Relaxed structures from a DFT study of the etch step *InF4 + HCl(g) → *InF4-Cl + H (on 1 F) (HCl splitting its H-Cl bond) on fluorinated bixbyite In2O3(111), with 10.1 F per nm²

They can include metastable forms, forms that only their symmetry keeps from distorting, and reference structures, such as a clean host or a free molecule. Many lattices were held, and may come from another functional. Learned potentials proposed many of the starting structures, and made any amorphous part.

A slab (18 F, 48 In and 63 O atoms), relaxed in r2SCAN+rVV10 with the first 40 atoms held:
129
Lattice="14.3236 0 0 -7.1618 12.4046 0 0 0 25" pbc="T T F"
O -0.072 6.263 6
O 1.769 9.211 6
O -1.705 9.331 6
O 3.417 6.011 6.369
O -3.668 6.436 6.37
O 0.243 12.359 6.369
O 10.505 0.03 6.508
O 8.788 2.981 6.468
O 1.933 3.287 6.508
O 5.347 3.3 6.468
O 7.343 6.12 6.468
O 9.039 9.083 6.508
In -0.003 8.268 6.784
In 6.966 1.944 6.857
In 9.152 5.06 6.857
In 5.36 5.396 6.857
In -1.804 5.543 6.966
In 3.259 8.071 6.965
In -1.463 11.191 6.966
In 10.611 2.016 7.104
In 3.6 2.203 7.105
In 1.517 5.307 7.093
In 7.267 8.181 7.105
In -3.327 8.433 7.094
In 1.802 11.065 7.093
In 0.326 2.225 7.333
In -5.4 11.005 7.333
In 5.066 11.575 7.333
O 1.904 0.682 7.372
O 12.775 1.308 7.37
O 6.798 10.41 7.373
O 5.116 0.781 7.595
O 11.085 4.04 7.595
O 5.277 7.579 7.595
O -0.346 4.232 7.854
O 3.665 9.989 7.854
O -3.326 10.585 7.854
O 1.596 7.308 8.069
O -1.633 7.364 8.07
O 0.03 10.133 8.069
O 7.243 2.195 8.926
O 5.431 5.049 8.943
O 8.79 5.145 8.93
O 10.558 1.81 9.221
O 3.436 2.371 9.225
O 7.462 8.171 9.245
O 1.906 4.913 9.366
O -3.933 8.281 9.362
O 1.98 11.613 9.356
O 0.318 1.997 9.517
O -5.605 11.151 9.502
O 5.315 11.675 9.478
In 5.359 1.281 9.745
In 12.588 1.345 9.804
In 10.51 4.027 9.771
In 5.611 7.084 9.821
In 2.059 0.846 9.89
In 6.874 10.195 9.854
In 7.155 4.07 9.965
In 0.012 4.186 10.001
In -3.585 10.282 9.992
In 3.563 10.324 9.987
In 8.739 1.15 10.121
In 3.77 4.296 10.142
In 1.763 6.996 10.124
In -2.073 7.38 10.128
In 8.923 6.934 10.165
In 0.251 10.484 10.15
O 5.191 9.047 10.546
O -3.223 12.32 10.518
O -1.939 3.399 10.571
O -0.281 6.325 10.602
O -1.584 9.47 10.583
O 6.85 0.11 10.694
O 1.823 9.058 10.742
O 10.785 5.906 10.783
O 3.796 6.479 10.76
O 5.47 3.086 10.917
O 8.91 3.223 10.965
O 7.074 5.884 11.002
O 12.797 0.935 11.914
O 1.841 0.872 12.028
O 7.199 10.461 11.984
O 3.737 10.786 12.069
O 9.095 0.815 12.191
O 0.171 4.054 12.164
O 3.275 4.168 12.225
O 8.814 7.53 12.216
O -3.82 10.153 12.169
F 1.685 6.521 12.337
O -2.042 7.448 12.505
O 0.172 10.57 12.549
F 5.798 7.379 12.648
In -1.577 2.952 12.711
In -3.608 12.23 12.728
In -0.371 6.173 12.809
In -1.693 9.463 12.767
In 5.341 9.493 12.788
In 0.132 0.025 12.869
In 7.15 0.215 12.901
In 2 9.576 12.946
In 4.917 3.065 12.984
In 3.769 6.389 12.951
In 10.517 6.443 12.99
In 10.928 0.179 13.12
O 5.224 1.032 13.09
In 9.136 2.884 13.097
F 7.035 3.518 13.073
In 7.398 5.913 13.106
In 8.774 9.358 13.22
O 9.25 4.92 13.448
F -2.167 4.952 13.384
O 3.596 8.407 13.486
In 1.691 3.742 13.595
F 0.226 8.195 13.577
O 11.056 2.206 13.663
F 5.345 5.111 13.694
F 0.122 2.056 13.968
F -5.401 11.439 14.038
F 5.576 11.679 14.017
F -2.17 11.009 14.051
F 6.927 9.289 14.239
F 3.169 2.459 14.298
F -4.023 8.251 14.283
F 2.399 11.293 14.259
F 7.938 1.523 14.374
F 0.266 5.103 14.51
F 2.819 5.341 14.522
F 7.539 6.743 14.886

A slab (1 Cl, 18 F, 1 H, 48 In and 63 O atoms), relaxed in r2SCAN+rVV10 with the first 40 atoms held:
131
Lattice="14.3236 0 0 -7.1618 12.4046 0 0 0 25" pbc="T T F"
O -0.072 6.263 6
O 1.769 9.211 6
O -1.705 9.331 6
O 3.417 6.011 6.369
O -3.668 6.436 6.37
O 0.243 12.359 6.369
O 10.505 0.03 6.508
O 8.788 2.981 6.468
O 1.933 3.287 6.508
O 5.347 3.3 6.468
O 7.343 6.12 6.468
O 9.039 9.083 6.508
In -0.003 8.268 6.784
In 6.966 1.944 6.857
In 9.152 5.06 6.857
In 5.36 5.396 6.857
In -1.804 5.543 6.966
In 3.259 8.071 6.965
In -1.463 11.191 6.966
In 10.611 2.016 7.104
In 3.6 2.203 7.105
In 1.517 5.307 7.093
In 7.267 8.181 7.105
In -3.327 8.433 7.094
In 1.802 11.065 7.093
In 0.326 2.225 7.333
In -5.4 11.005 7.333
In 5.066 11.575 7.333
O 1.904 0.682 7.372
O 12.775 1.308 7.37
O 6.798 10.41 7.373
O 5.116 0.781 7.595
O 11.085 4.04 7.595
O 5.277 7.579 7.595
O -0.346 4.232 7.854
O 3.665 9.989 7.854
O -3.326 10.585 7.854
O 1.596 7.308 8.069
O -1.633 7.364 8.07
O 0.03 10.133 8.069
O 7.241 2.202 8.925
O 5.425 5.049 8.944
O 8.79 5.149 8.929
O 10.563 1.816 9.222
O 3.433 2.374 9.225
O 7.461 8.169 9.245
O 1.902 4.913 9.374
O -3.937 8.284 9.365
O 1.985 11.617 9.35
O 0.317 1.999 9.52
O -5.606 11.147 9.5
O 5.316 11.673 9.476
In 5.358 1.283 9.744
In 12.588 1.344 9.801
In 10.514 4.03 9.77
In 5.609 7.082 9.819
In 2.06 0.842 9.885
In 6.873 10.192 9.854
In 7.154 4.076 9.962
In 0.021 4.178 10.02
In -3.584 10.285 9.993
In 3.563 10.325 9.986
In 8.741 1.155 10.114
In 1.762 6.998 10.123
In -2.077 7.383 10.125
In 0.252 10.489 10.146
In 3.761 4.296 10.158
In 8.919 6.935 10.169
O 5.188 9.044 10.546
O -3.221 12.322 10.515
O -1.928 3.404 10.579
O -0.285 6.317 10.598
O -1.583 9.473 10.579
O 6.856 0.114 10.682
O 1.821 9.06 10.735
O 10.783 5.906 10.781
O 3.793 6.476 10.759
O 5.461 3.094 10.912
O 8.912 3.228 10.962
O 7.074 5.885 11.005
O 12.779 0.926 11.906
O 1.832 0.851 12.014
O 7.196 10.451 11.984
O 3.731 10.78 12.068
O 9.103 0.821 12.183
O 0.185 4.06 12.224
O 8.807 7.529 12.224
O -3.816 10.161 12.172
O 3.253 4.177 12.256
F 1.679 6.566 12.339
O -2.051 7.459 12.491
O 0.175 10.574 12.536
F 5.789 7.372 12.645
In -1.578 2.945 12.712
In -3.608 12.245 12.732
In -0.379 6.19 12.792
In -1.692 9.473 12.765
In 5.338 9.487 12.792
In 0.122 0.015 12.857
In 7.167 0.217 12.892
In 3.761 6.383 12.948
In 1.997 9.571 12.94
In 4.917 3.06 12.97
In 10.516 6.443 12.985
In 10.925 0.176 13.116
O 5.246 1.026 13.064
In 9.14 2.891 13.096
F 7.037 3.517 13.06
In 7.391 5.912 13.113
In 8.782 9.367 13.215
F -2.171 4.952 13.381
O 9.248 4.926 13.454
O 3.593 8.403 13.491
F 0.204 8.219 13.59
O 11.055 2.203 13.668
In 1.689 3.736 13.692
F 5.334 5.097 13.691
F 0.075 1.994 13.951
F -5.406 11.441 14.043
F 5.566 11.648 14.006
F -2.174 11.009 14.06
F 3.195 2.362 14.219
F 6.938 9.262 14.236
F -4.029 8.244 14.288
F 2.385 11.295 14.253
F 7.946 1.529 14.369
F 0.245 5.247 14.542
F 2.813 5.376 14.548
F 7.454 6.671 14.927
H 0.845 4.551 16.397
Cl 1.372 3.376 16.473

A slab (1 Cl, 18 F, 1 H, 48 In and 63 O atoms), relaxed in r2SCAN+rVV10 with the first 40 atoms held:
131
Lattice="14.3236 0 0 -7.1618 12.4046 0 0 0 25" pbc="T T F"
O -0.072 6.263 6
O 1.769 9.211 6
O -1.705 9.331 6
O 3.417 6.011 6.369
O -3.668 6.436 6.37
O 0.243 12.359 6.369
O 10.505 0.03 6.508
O 8.788 2.981 6.468
O 1.933 3.287 6.508
O 5.347 3.3 6.468
O 7.343 6.12 6.468
O 9.039 9.083 6.508
In -0.003 8.268 6.784
In 6.966 1.944 6.857
In 9.152 5.06 6.857
In 5.36 5.396 6.857
In -1.804 5.543 6.966
In 3.259 8.071 6.965
In -1.463 11.191 6.966
In 10.611 2.016 7.104
In 3.6 2.203 7.105
In 1.517 5.307 7.093
In 7.267 8.181 7.105
In -3.327 8.433 7.094
In 1.802 11.065 7.093
In 0.326 2.225 7.333
In -5.4 11.005 7.333
In 5.066 11.575 7.333
O 1.904 0.682 7.372
O 12.775 1.308 7.37
O 6.798 10.41 7.373
O 5.116 0.781 7.595
O 11.085 4.04 7.595
O 5.277 7.579 7.595
O -0.346 4.232 7.854
O 3.665 9.989 7.854
O -3.326 10.585 7.854
O 1.596 7.308 8.069
O -1.633 7.364 8.07
O 0.03 10.133 8.069
O 7.244 2.214 8.919
O 5.414 5.05 8.946
O 8.793 5.15 8.93
O 10.575 1.833 9.228
O 3.436 2.374 9.224
O 7.457 8.16 9.244
O 1.99 11.629 9.338
O 1.89 4.904 9.398
O -3.945 8.281 9.363
O 0.319 2.012 9.535
O -5.612 11.15 9.5
O 5.32 11.67 9.473
In 5.359 1.287 9.745
In 12.59 1.344 9.807
In 10.524 4.033 9.778
In 5.599 7.072 9.827
In 6.867 10.177 9.836
In 2.064 0.843 9.886
In 7.155 4.082 9.957
In 0.01 4.187 10.036
In -3.587 10.284 9.989
In 3.561 10.326 9.979
In 8.744 1.164 10.106
In 1.755 7 10.119
In -2.089 7.384 10.123
In 0.253 10.498 10.139
In 3.757 4.284 10.173
In 8.916 6.931 10.176
O 5.178 9.032 10.542
O -3.221 12.32 10.51
O -1.904 3.412 10.622
O -0.301 6.302 10.593
O -1.584 9.474 10.562
O 6.864 0.127 10.658
O 1.82 9.062 10.712
O 10.782 5.901 10.786
O 3.782 6.448 10.779
O 5.471 3.098 10.915
O 8.912 3.236 10.964
O 7.068 5.885 11.008
O 12.747 0.914 11.893
O 1.836 0.867 12.018
O 7.196 10.414 11.962
O 3.717 10.776 12.053
O 9.106 0.834 12.174
O 8.803 7.518 12.23
O -3.816 10.156 12.163
O 3.231 4.095 12.267
F 1.643 6.607 12.308
O 0.161 4.144 12.408
O -2.075 7.473 12.473
O 0.176 10.602 12.494
F 5.761 7.347 12.654
In -1.689 9.488 12.743
In -3.607 12.239 12.731
In -1.583 2.932 12.761
In -0.398 6.229 12.791
In 5.325 9.472 12.791
In -7.056 12.367 12.804
In 7.176 0.226 12.874
In 1.993 9.588 12.917
O 5.258 1.014 13.024
In 4.941 3.049 12.98
In 3.714 6.377 12.959
In 10.516 6.441 13.005
In 10.921 0.171 13.106
In 9.139 2.902 13.096
F 7.028 3.578 13.075
In 7.376 5.914 13.12
In 8.787 9.355 13.215
F -2.166 4.964 13.428
O 9.244 4.931 13.465
F 0.192 8.29 13.486
O 3.574 8.405 13.484
O 11.042 2.195 13.683
In 1.735 3.558 13.712
F 5.251 5.091 13.74
F 0.023 1.822 13.878
F -5.408 11.421 14.013
F 5.539 11.581 13.966
F -2.178 11.007 14.053
F 6.938 9.237 14.219
F 2.364 11.308 14.237
F 7.923 1.561 14.348
F 3.3 2.31 14.301
F -4.04 8.234 14.298
F 2.551 5.448 14.444
F 7.427 6.648 14.941
F -0.245 6.189 14.959
H 0.066 5.315 15.404
Cl 0.588 3.757 15.893

A slab (1 Cl, 18 F, 1 H, 48 In and 63 O atoms), relaxed in r2SCAN+rVV10 with the first 40 atoms held:
131
Lattice="14.3236 0 0 -7.1618 12.4046 0 0 0 25" pbc="T T F"
O -0.072 6.263 6
O 1.769 9.211 6
O -1.705 9.331 6
O 3.417 6.011 6.369
O -3.668 6.436 6.37
O 0.243 12.359 6.369
O 10.505 0.03 6.508
O 8.788 2.981 6.468
O 1.933 3.287 6.508
O 5.347 3.3 6.468
O 7.343 6.12 6.468
O 9.039 9.083 6.508
In -0.003 8.268 6.784
In 6.966 1.944 6.857
In 9.152 5.06 6.857
In 5.36 5.396 6.857
In -1.804 5.543 6.966
In 3.259 8.071 6.965
In -1.463 11.191 6.966
In 10.611 2.016 7.104
In 3.6 2.203 7.105
In 1.517 5.307 7.093
In 7.267 8.181 7.105
In -3.327 8.433 7.094
In 1.802 11.065 7.093
In 0.326 2.225 7.333
In -5.4 11.005 7.333
In 5.066 11.575 7.333
O 1.904 0.682 7.372
O 12.775 1.308 7.37
O 6.798 10.41 7.373
O 5.116 0.781 7.595
O 11.085 4.04 7.595
O 5.277 7.579 7.595
O -0.346 4.232 7.854
O 3.665 9.989 7.854
O -3.326 10.585 7.854
O 1.596 7.308 8.069
O -1.633 7.364 8.07
O 0.03 10.133 8.069
O 7.21 2.206 8.95
O 8.802 5.146 8.925
O 5.446 5.047 8.956
O 10.522 1.8 9.21
O 3.457 2.395 9.245
O 7.48 8.194 9.23
O -3.896 8.296 9.333
O 1.954 4.886 9.416
O 1.956 11.592 9.359
O 0.294 2 9.493
O -5.63 11.171 9.495
O 5.296 11.675 9.47
In 5.341 1.293 9.811
In 12.56 1.341 9.778
In 10.499 4.026 9.752
In 5.647 7.096 9.806
In 6.853 10.197 9.835
In 2.039 0.865 9.853
In 7.152 4.09 9.998
In -0.004 4.19 9.967
In -3.627 10.307 10.014
In 3.534 10.32 9.981
In 8.705 1.133 10.108
In 1.801 6.968 10.118
In 8.982 6.957 10.1
In -2.005 7.39 10.138
In 3.817 4.282 10.246
In 0.21 10.439 10.162
O 12.351 3.39 10.537
O 5.157 9.053 10.508
O -0.223 6.294 10.617
O -1.658 9.484 10.613
O -3.298 12.367 10.557
O 6.833 0.054 10.671
O 10.86 5.904 10.758
O 3.87 6.441 10.789
O 1.796 9.022 10.75
O 5.484 3.121 11.018
O 8.916 3.238 10.967
O 7.148 5.95 10.97
O 12.703 0.917 11.881
O 1.697 1.063 11.996
O 7.17 10.465 11.954
O 0.131 3.932 12.081
O 9.03 7.604 12.112
O 3.66 10.784 12.059
O 9.035 0.822 12.178
O -3.934 10.264 12.183
F 1.82 6.391 12.287
O 3.379 4.15 12.501
O -1.842 7.411 12.516
F 6.041 7.61 12.6
O 0.065 10.451 12.61
In -1.666 2.937 12.66
In -1.929 9.477 12.819
In 5.31 9.584 12.778
In -7.119 12.393 12.832
In -3.69 12.358 12.807
In 7.135 0.123 12.899
In -0.185 6.075 12.866
In 3.855 6.427 12.941
In -3.648 6.458 12.932
O 5.27 1.028 12.951
F 7.135 3.739 13.039
In 7.573 6.101 13.041
In 1.948 9.513 12.959
In 10.842 0.189 13.091
In 9.106 2.934 13.087
In 1.673 3.113 13.214
In 5.109 3.071 13.21
In 8.734 9.305 13.315
F -1.993 4.947 13.505
O 9.341 5.012 13.476
O 3.633 8.413 13.461
F 5.581 5.442 13.583
O 10.991 2.226 13.657
F 0.511 7.983 13.706
F -0.067 1.922 13.974
F -5.477 11.501 13.995
F 5.451 11.713 13.999
F -3.654 8.448 14.128
F -2.262 11.089 14.084
F 2.947 1.762 14.152
F 2.278 11.299 14.22
F 7.833 1.605 14.298
F 0.86 4.847 14.315
F 6.86 9.573 14.297
F 8.168 7.434 14.528
F 3.434 5.801 15.051
H 3.978 5.005 15.33
Cl 4.945 3.482 15.619

A slab (1 Cl, 18 F, 1 H, 48 In and 63 O atoms), relaxed in r2SCAN+rVV10 with the first 40 atoms held:
131
Lattice="14.3236 0 0 -7.1618 12.4046 0 0 0 25" pbc="T T F"
O -0.072 6.263 6
O 1.769 9.211 6
O -1.705 9.331 6
O 3.417 6.011 6.369
O -3.668 6.436 6.37
O 0.243 12.359 6.369
O 10.505 0.03 6.508
O 8.788 2.981 6.468
O 1.933 3.287 6.508
O 5.347 3.3 6.468
O 7.343 6.12 6.468
O 9.039 9.083 6.508
In -0.003 8.268 6.784
In 6.966 1.944 6.857
In 9.152 5.06 6.857
In 5.36 5.396 6.857
In -1.804 5.543 6.966
In 3.259 8.071 6.965
In -1.463 11.191 6.966
In 10.611 2.016 7.104
In 3.6 2.203 7.105
In 1.517 5.307 7.093
In 7.267 8.181 7.105
In -3.327 8.433 7.094
In 1.802 11.065 7.093
In 0.326 2.225 7.333
In -5.4 11.005 7.333
In 5.066 11.575 7.333
O 1.904 0.682 7.372
O 12.775 1.308 7.37
O 6.798 10.41 7.373
O 5.116 0.781 7.595
O 11.085 4.04 7.595
O 5.277 7.579 7.595
O -0.346 4.232 7.854
O 3.665 9.989 7.854
O -3.326 10.585 7.854
O 1.596 7.308 8.069
O -1.633 7.364 8.07
O 0.03 10.133 8.069
O 7.237 2.204 8.929
O 5.427 5.049 8.943
O 8.786 5.141 8.926
O 10.557 1.814 9.225
O 3.436 2.375 9.233
O 7.456 8.178 9.238
O -3.926 8.28 9.333
O 1.918 4.91 9.378
O 1.973 11.613 9.355
O 0.321 1.997 9.517
O -5.616 11.151 9.5
O 5.311 11.671 9.479
In 5.352 1.276 9.749
In 12.591 1.34 9.804
In 10.52 4.021 9.766
In 5.608 7.092 9.802
In 2.056 0.841 9.897
In 6.87 10.192 9.87
In 7.152 4.082 9.963
In 0.027 4.176 10.012
In -3.61 10.277 10.006
In 3.551 10.328 9.987
In 8.731 1.152 10.115
In 8.938 6.939 10.118
In 1.774 6.997 10.123
In -2.062 7.384 10.121
In 3.773 4.299 10.166
In 0.229 10.48 10.154
O 5.173 9.045 10.549
O -3.231 12.321 10.523
O -1.922 3.397 10.576
O -0.265 6.311 10.587
O -1.612 9.478 10.581
O 6.851 0.11 10.684
O 1.808 9.057 10.742
O 10.798 5.894 10.761
O 3.811 6.482 10.765
O 5.466 3.095 10.92
O 8.909 3.243 10.968
O 7.066 5.905 10.995
O 12.788 0.923 11.908
O 1.816 0.846 12.033
O 7.179 10.427 11.998
O 8.89 7.557 12.132
O 3.702 10.792 12.071
O 9.081 0.83 12.186
O 0.207 4.042 12.201
O -3.872 10.155 12.181
O 3.312 4.224 12.299
F 1.708 6.528 12.336
O -2.014 7.441 12.452
O 0.12 10.548 12.551
In -1.559 2.938 12.708
F 5.84 7.419 12.709
In -3.629 12.227 12.743
In -0.353 6.184 12.782
In -1.79 9.467 12.777
In 5.302 9.521 12.786
In 7.154 0.195 12.9
In 1.959 9.554 12.944
In -7.046 12.392 12.88
In 4.949 3.065 12.984
In 3.787 6.384 12.957
In 10.54 6.445 12.954
In 10.904 0.193 13.111
O 5.238 1.023 13.06
In 9.129 2.907 13.089
F 7.038 3.558 13.069
In 7.439 5.985 13.076
In 8.713 9.264 13.334
F -2.162 4.95 13.366
O 9.23 4.957 13.494
O 3.581 8.4 13.482
O 11.044 2.228 13.646
F 0.244 8.184 13.598
In 1.695 3.731 13.688
F 5.433 5.186 13.765
F 0.092 2.016 13.973
F 5.523 11.75 14.042
F -2.214 11.02 14.081
F -5.433 11.395 14.063
F 3.211 2.373 14.203
F -3.839 8.314 14.211
F 2.337 11.301 14.236
F 6.807 9.474 14.306
F 7.924 1.552 14.36
F 0.297 5.223 14.504
F 2.876 5.361 14.605
F 7.996 7.285 14.562
H 2.079 4.629 16.383
Cl 1.557 3.456 16.529

A slab (1 Cl, 18 F, 1 H, 48 In and 63 O atoms), relaxed in r2SCAN+rVV10 with the first 40 atoms held:
131
Lattice="14.3236 0 0 -7.1618 12.4046 0 0 0 25" pbc="T T F"
O -0.072 6.263 6
O 1.769 9.211 6
O -1.705 9.331 6
O 3.417 6.011 6.369
O -3.668 6.436 6.37
O 0.243 12.359 6.369
O 10.505 0.03 6.508
O 8.788 2.981 6.468
O 1.933 3.287 6.508
O 5.347 3.3 6.468
O 7.343 6.12 6.468
O 9.039 9.083 6.508
In -0.003 8.268 6.784
In 6.966 1.944 6.857
In 9.152 5.06 6.857
In 5.36 5.396 6.857
In -1.804 5.543 6.966
In 3.259 8.071 6.965
In -1.463 11.191 6.966
In 10.611 2.016 7.104
In 3.6 2.203 7.105
In 1.517 5.307 7.093
In 7.267 8.181 7.105
In -3.327 8.433 7.094
In 1.802 11.065 7.093
In 0.326 2.225 7.333
In -5.4 11.005 7.333
In 5.066 11.575 7.333
O 1.904 0.682 7.372
O 12.775 1.308 7.37
O 6.798 10.41 7.373
O 5.116 0.781 7.595
O 11.085 4.04 7.595
O 5.277 7.579 7.595
O -0.346 4.232 7.854
O 3.665 9.989 7.854
O -3.326 10.585 7.854
O 1.596 7.308 8.069
O -1.633 7.364 8.07
O 0.03 10.133 8.069
O 7.237 2.204 8.929
O 5.424 5.049 8.944
O 8.785 5.139 8.925
O 10.557 1.816 9.226
O 3.436 2.373 9.233
O 7.456 8.178 9.238
O -3.926 8.276 9.33
O 1.918 4.911 9.379
O 1.97 11.617 9.354
O 0.323 1.998 9.52
O -5.614 11.151 9.501
O 5.311 11.672 9.477
In 5.351 1.278 9.746
In 12.592 1.341 9.804
In 10.521 4.02 9.767
In 5.606 7.094 9.803
In 2.058 0.841 9.898
In 6.87 10.194 9.87
In 7.15 4.082 9.964
In 0.029 4.177 10.017
In -3.609 10.272 10.003
In 3.55 10.329 9.984
In 8.73 1.155 10.117
In 8.936 6.937 10.117
In 1.771 6.998 10.124
In -2.064 7.38 10.121
In 3.772 4.297 10.167
In 0.23 10.484 10.154
O 5.173 9.048 10.548
O -3.227 12.315 10.519
O -1.918 3.398 10.579
O -0.267 6.309 10.588
O -1.608 9.475 10.58
O 6.847 0.114 10.688
O 1.807 9.06 10.74
O 10.795 5.892 10.76
O 3.809 6.482 10.767
O 5.467 3.092 10.923
O 8.908 3.245 10.969
O 7.062 5.906 10.995
O 12.786 0.922 11.904
O 1.829 0.843 12.037
O 7.183 10.431 11.998
O 8.888 7.555 12.131
O 3.699 10.801 12.063
O 9.073 0.836 12.189
O 0.21 4.054 12.217
O -3.867 10.141 12.177
O 3.306 4.21 12.292
F 1.702 6.535 12.336
O -2.021 7.436 12.45
O 0.123 10.559 12.548
In -1.554 2.935 12.712
F 5.844 7.433 12.707
In -3.625 12.205 12.73
In -0.36 6.185 12.787
In -1.776 9.46 12.774
In 5.304 9.536 12.787
In 7.142 0.205 12.9
In 1.96 9.566 12.942
In -7.043 12.396 12.877
In 4.942 3.069 12.987
In 3.789 6.403 12.952
In 10.535 6.442 12.954
In 10.902 0.198 13.107
O 5.217 1.026 13.082
In 9.126 2.908 13.091
F 7.032 3.547 13.076
In 7.434 5.988 13.076
In 8.713 9.26 13.336
F -2.171 4.947 13.366
O 9.221 4.957 13.497
O 3.584 8.419 13.478
O 11.043 2.23 13.645
F 0.227 8.195 13.588
In 1.703 3.796 13.713
F 5.434 5.193 13.749
F 0.08 1.996 13.957
F 5.519 11.739 14.03
F -2.206 11.012 14.075
F -5.423 11.393 14.063
F -3.844 8.307 14.216
F 2.344 11.306 14.238
F 3.227 2.455 14.307
F 6.814 9.481 14.308
F 7.918 1.547 14.367
F 0.265 5.233 14.53
F 2.872 5.405 14.572
F 7.992 7.287 14.563
H 2.347 2.481 16.466
Cl 1.38 3.326 16.492

A slab (1 Cl, 18 F, 1 H, 48 In and 63 O atoms), relaxed in r2SCAN+rVV10 with the first 40 atoms held:
131
Lattice="14.3236 0 0 -7.1618 12.4046 0 0 0 25" pbc="T T F"
O -0.072 6.263 6
O 1.769 9.211 6
O -1.705 9.331 6
O 3.417 6.011 6.369
O -3.668 6.436 6.37
O 0.243 12.359 6.369
O 10.505 0.03 6.508
O 8.788 2.981 6.468
O 1.933 3.287 6.508
O 5.347 3.3 6.468
O 7.343 6.12 6.468
O 9.039 9.083 6.508
In -0.003 8.268 6.784
In 6.966 1.944 6.857
In 9.152 5.06 6.857
In 5.36 5.396 6.857
In -1.804 5.543 6.966
In 3.259 8.071 6.965
In -1.463 11.191 6.966
In 10.611 2.016 7.104
In 3.6 2.203 7.105
In 1.517 5.307 7.093
In 7.267 8.181 7.105
In -3.327 8.433 7.094
In 1.802 11.065 7.093
In 0.326 2.225 7.333
In -5.4 11.005 7.333
In 5.066 11.575 7.333
O 1.904 0.682 7.372
O 12.775 1.308 7.37
O 6.798 10.41 7.373
O 5.116 0.781 7.595
O 11.085 4.04 7.595
O 5.277 7.579 7.595
O -0.346 4.232 7.854
O 3.665 9.989 7.854
O -3.326 10.585 7.854
O 1.596 7.308 8.069
O -1.633 7.364 8.07
O 0.03 10.133 8.069
O 7.239 2.201 8.925
O 5.425 5.049 8.944
O 8.789 5.148 8.929
O 10.563 1.816 9.223
O 3.434 2.375 9.227
O 7.46 8.17 9.244
O 1.904 4.912 9.377
O -3.935 8.283 9.358
O 1.982 11.616 9.351
O 0.318 1.999 9.52
O -5.608 11.148 9.499
O 5.315 11.672 9.477
In 5.357 1.282 9.745
In 12.588 1.343 9.802
In 10.514 4.028 9.771
In 5.609 7.083 9.816
In 2.059 0.842 9.884
In 6.872 10.191 9.855
In 7.153 4.077 9.96
In 0.021 4.179 10.019
In -3.589 10.283 9.995
In 3.561 10.325 9.986
In 8.739 1.153 10.114
In 1.763 6.999 10.124
In -2.076 7.382 10.125
In 0.248 10.487 10.148
In 3.764 4.298 10.16
In 8.924 6.936 10.161
O 5.186 9.043 10.547
O -3.223 12.322 10.516
O -1.927 3.403 10.581
O -0.283 6.316 10.597
O -1.589 9.473 10.58
O 6.854 0.113 10.682
O 1.819 9.06 10.736
O 10.786 5.904 10.779
O 3.795 6.478 10.76
O 5.462 3.095 10.915
O 8.909 3.226 10.96
O 7.071 5.887 11.002
O 12.78 0.927 11.906
O 1.828 0.853 12.014
O 7.194 10.449 11.983
O 3.727 10.781 12.068
O 9.098 0.817 12.184
O 0.188 4.061 12.223
O 8.823 7.537 12.206
O -3.827 10.162 12.173
O 3.269 4.192 12.266
F 1.681 6.56 12.339
O -2.049 7.455 12.486
O 0.166 10.569 12.537
In -1.577 2.946 12.713
F 5.798 7.376 12.662
In -3.613 12.244 12.733
In -0.377 6.19 12.791
In -1.709 9.472 12.766
In 5.333 9.491 12.789
In 0.12 0.012 12.858
In 7.159 0.212 12.892
In 3.766 6.382 12.949
In 1.992 9.569 12.94
In 4.925 3.065 12.975
In 10.515 6.445 12.988
In 10.923 0.176 13.116
O 5.242 1.029 13.064
In 9.138 2.885 13.091
F 7.036 3.526 13.066
In 7.402 5.918 13.103
In 8.769 9.353 13.232
O 9.249 4.92 13.445
F -2.17 4.953 13.386
O 3.591 8.402 13.489
F 0.207 8.214 13.589
O 11.053 2.204 13.666
In 1.69 3.739 13.691
F 5.358 5.117 13.723
F 0.077 2.001 13.951
F -5.41 11.439 14.045
F 5.56 11.667 14.01
F -2.176 11.015 14.059
F 3.195 2.364 14.212
F 6.916 9.314 14.248
F -3.996 8.264 14.274
F 2.384 11.292 14.254
F 7.938 1.53 14.366
F 0.244 5.244 14.541
F 2.815 5.375 14.553
F 7.652 6.829 14.839
H 0.873 4.556 16.405
Cl 1.39 3.377 16.475
